DFT results

BAl2P2As (space group P3m1, No. 156) by HSE12s -> calculated direct gap E_g,dir 1.740 eV, directionally averaged hole effective mass (harmonic mean) 0.338 m₀
Ge4SiC5 (space group Cm, No. 8), +0.5% [010] uniaxial strain by DFT (PBEsol) -> energy relative to the unstrained structure 0.233 meV per atom, axial stress under uniaxial loading (tensile positive) 1.284 GPa